Simulation summary

HgZn2S3 (space group P63mc); TM; theoretical band gap: 0.87 eV